At the HSE06 level, Au2SnGeAs2 (P1) shows a computed band gap of 0.33 eV.
According to r2SCAN, Cu<sub>4</sub>LaY (F-43m, #216) has an energy of formation of -0.08 eV/atom.
At the r2SCAN level, CsLiCdF6 (P312) shows a density of 3.718 g/cm³, a mean distance to the nearest neighbour of 2.118 Å and a lattice constant a of 5.371 Å.
At the r2SCAN level, Hf4RuAl (I422) shows a bulk modulus of 132 GPa.